First-principles data

Formula, Symmetry, System, Method, Remark, Result, measured
As2CuLuZn, No. 156, -, PET-MAD-S 1.6 (machine-learned potential), -, volume 19 Å³ per atom, -
AgRh7, No. 166, -, SevenNet-l3i5 (machine-learned potential), -, lowest optical phonon at the zone centre (negative if imaginary) 34.70 cm⁻¹, -
BSb2Sc4, No. 139, biaxially strained by -3% in the (100) plane, DFT-r2SCAN, -, volume 21 Å³ per atom, -
Mg2SnTe5Zn2, No. 119, -, revTPSS, -, calculated smallest direct gap 1.389 eV, -
Ni2CuGa, P4/mmm, on the lattice of Ni2CuSn, WC, -, density of states within about 0.2 eV of the Fermi level 0.405 states/eV per atom; largest spin moment on one atom 0.000 μB, -
kyanite (Al2O5Si), -, biaxially strained by +2% in the (001) plane, DFT-r2SCAN, doubtful: a label or description may not fit the structure that was computed, shortest distance from Al to its first shell of neighbours 1.806 Å; longest distance from Al to its first shell of neighbours 2.016 Å; strain normal to the (001) plane -1.118 %, -
HfNaO5P, No. 15, -, DFT-PBEsol, doubtful: two programs disagree under PBEsol, energy of formation -2.8 eV per atom, -
AsCCr4Mg2, No. 164, -, DFT-r2SCAN, -, net moment 1.4 μB per atom, -
Al2S3Se3Zr2, No. 6, -, BEEF-vdW, -, energy of formation -1.1 eV per atom, -
LuNiPb, P63mc, at 4 GPa, DFT-r2SCAN, -, density of states within about 0.2 eV of the Fermi level 0.648 states/eV per atom, -
As2La4PSb, No. 65, "-2.25% biaxial strain in (001), no Poisson relaxation", CHGNet 0.3.0 (machine-learned potential), -, "energy relative to the unstrained cell 13.98 meV/atom; mean in-plane stress, positive in tension -3.509 GPa", -
Cs2NaZnF6, Fm-3m, -, DFT-r2SCAN, "doubtful: the average over energy may be far from the value at the Fermi level itself, and can even change the other way", density of states within about 0.2 eV of the Fermi level 0.909 states/eV per atom, -
AgMg5, I4/mcm, on the lattice of AgIn5, DFT-r2SCAN, -, mean distance to the nearest neighbour 2.943 Å; mean distance from the Mg site to its first shell of neighbours 3.170 Å, -
Cl6FeIn2Pb, No. 148, -, DFT-r2SCAN, -, energy of formation -1.1 eV per atom, -
Cl2Rb, No. 139, biaxially strained by +3% in the (110) plane, DFT-HSE06, -, "calculated smallest direct gap 4.325 eV; energy relative to the unstrained cell 3.995 meV/atom; mean in-plane stress, positive in tension 0.515 GPa", -
Ga4SSeTe2, No. 160, -, DFT (LDA), -, volume 25 Å³ per atom, -
As2Ga5Sb3, No. 119, -, DFT-PBEsol, -, energy of formation -0.2 eV per atom, -
C2InNb4Sn, No. 187, -, DFT-PBEsol, -, calculated band gap 0.0 eV, -
calcium sulfide, No. 194, -, DFT-r2SCAN, -, calculated smallest direct gap 3.533 eV, "CaS (NaCl type, Fm-3m): smallest direct gap = 5.34 eV (single crystal, 2 K, direct gap at X point)"
Cu3SbTe4, No. 121, -, DFT-r2SCAN, -, volume 28 Å³ per atom, -
CeNiSi, No. 194, -, SevenNet-0 (machine-learned potential), -, elastic constant C44 26.28 GPa; Poisson's ratio (Hill average) 0.432; longitudinal speed of sound in a polycrystal 4.302 km/s; transverse speed of sound in a polycrystal 1.490 km/s; elastic Debye temperature 189.9 K, -
Hf2Co7, C2/m, -, rMS-RPBEl, doubtful: it includes the strain energy of another functional's geometry, energy of formation -0.3 eV per atom, -
Fe9Al3O2, P-3m1, -, DFT-HSE06, -, net moment 1.6 μB per atom, -
CaO10SrTi4, No. 1, biaxially strained by -2% in the (100) plane, DFT-r2SCAN, -, calculated smallest direct gap 3.354 eV, -
C7Pb8Si, No. 156, at a pressure of 2 GPa, DFT (LDA), -, density of states within about 0.4 eV of the Fermi level 0.327 states/eV per atom, -
CaSn4Zn, No. 71, -, PET-OMat-S (machine-learned potential), -, shear modulus (Hill average) 14.25 GPa; Young's modulus (Hill average) 38.26 GPa; Poisson's ratio (Hill average) 0.342; longitudinal speed of sound in a polycrystal 3.148 km/s; transverse speed of sound in a polycrystal 1.542 km/s; elastic Debye temperature 172.3 K, -
Ti5SnGa2O2, Amm2, -, DFT-r2SCAN, -, energy of formation -1.2 eV per atom, -
Ge4PdSc5, No. 123, -, PET-OMat-S (machine-learned potential), -, elastic constant C44 14.11 GPa; Poisson's ratio (Hill average) 0.415; longitudinal speed of sound in a polycrystal 4.245 km/s; transverse speed of sound in a polycrystal 1.615 km/s; elastic Debye temperature 204.8 K, -
C10H6Tl2F4N4, No. 12, at a pressure of 3 GPa, r2SCAN+D3(BJ), doubtful, hole mass (harmonic mean over directions) 2.116 m_e, -
Fe2GaPd8, No. 12, -, PET-OMat-S (machine-learned potential), -, bulk modulus 45 GPa, -
P4Ta3, No. 71, -, PET-OMat-S (machine-learned potential), without LO-TO splitting, top optical phonon 424 cm⁻¹, -
CdLi2Sn, No. 225, using the Li2CdGe cell parameters, DFT (LDA), -, elastic constant C44 70.51 GPa; Poisson's ratio (Hill average) 0.288, -